DFT results

ZnSiN2 in P-6m2, at 3 GPa by r2SCAN+D3(BJ) => ΔV/V -2.490 %